DFT results

When F1 Mo4 O7 in P1 is calculated with r²SCAN, the formation energy per atom is -2.12 eV/atom.
When ordered CsSb0.5As0.5 in P212121 is calculated with r²SCAN+rVV10, the formation energy per atom is -0.60 eV/atom.
When Ba9 Mn7 O21 in R-3c is calculated with r²SCAN, the formation energy per atom is -2.64 eV/atom.
We ran r²SCAN+rVV10 on Mg1 Ni1 O3 in R-3 and found that its formation energy per atom is -1.81 eV/atom.
When beryllium dihydride (BeH2) in P-4m2 is calculated with r²SCAN, the formation energy per atom is 0.00 eV/atom. When BeH2 (phase not stated) is measured, the formation enthalpy is -19 kJ/mol, or -0.0656 eV/atom (298 K).
When Al2 Ca5 Sb6 in Pbam is calculated with r²SCAN, the formation energy per atom is -0.95 eV/atom.
When C6 Ca1 Y3 in R3c is calculated with r²SCAN, the formation energy per atom is -0.32 eV/atom.
We ran r²SCAN on ordered Sn0.75Ge0.25O2 in Cmmm and found that its formation energy per atom is -1.83 eV/atom.
We ran r²SCAN+rVV10 on MgBe3Te4 in Pm and found that its formation energy per atom is -0.56 eV/atom.
We ran r²SCAN on B3 Cu2 Ti2 in Cmcm and found that its formation energy per atom is -0.72 eV/atom.
When Co1 Te4 Zn3 in P-43m is calculated with r²SCAN+rVV10, the formation energy per atom is -0.38 eV/atom.
When Al2 As3 In1 Se1 Zn1 in R3m is calculated with HSE06, the formation energy per atom is -0.59 eV/atom.
We ran r²SCAN on Ag1 Li5 O8 P2 in Pm and found that its formation energy per atom is -2.34 eV/atom.
We ran r²SCAN+rVV10 on ordered Hg0.5Zn0.5S in R3m and found that its formation energy per atom is -0.55 eV/atom.
We ran r²SCAN on ZrNb8 in P-31m and found that its formation energy per atom is 0.04 eV/atom.
We ran r²SCAN+rVV10 on Hg3 Mo1 O4 in C2/c and found that its formation energy per atom is -1.17 eV/atom.
When CuMg14AlO16 in Pmmm is calculated with HSE06, the formation energy per atom is -2.67 eV/atom.
We ran HSE06 on Cs3 Pb2 Rb1 Si2 in P-42c and found that its formation energy per atom is -0.16 eV/atom.
We ran HSE06 on Pb2FeTaO6 in I4mm and found that its formation energy per atom is -1.90 eV/atom.
We ran r²SCAN on Ir1 Re2 Ru1 in P-6m2 and found that its formation energy per atom is -0.15 eV/atom.
We ran r²SCAN on Ag2 O5 Si1 Zn2 in C2 and found that its formation energy per atom is -1.56 eV/atom.
When W2SiS6 in Aem2 is calculated with optB86b-vdW, the formation energy per atom is -0.79 eV/atom.
We ran r²SCAN on B1 Ni4 Si1 in P4/nbm and found that its formation energy per atom is -0.32 eV/atom.
We ran r²SCAN+rVV10 on BaCuAsSe3 in P-3 and found that its formation energy per atom is -0.84 eV/atom.